Calculations on C on N's site (in the electrode's outer plane; nearest its centre are C at 0.0 Å, Ti at 2.0 Å and Ti at 2.1 Å) in a stack of TiN(001)/monoclinic HfO2(010)/TiN(001) capacitor with PBEsol on r2SCAN geometries (remark: atoms' shifts narrowly missed their lab check; one small model of the interface; the stack has a lower, rebuilt form) yield a defect-induced initial-state N 1s CLS of a single atom at 3.1 Å from the centre of the defect of -0.03 eV, a defect-induced initial-state O 1s CLS of a single atom at 3.1 Å from the centre of the defect of -0.01 eV and a defect-induced initial-state O 1s CLS of a single atom at 3.2 Å from the centre of the defect of -0.04 eV.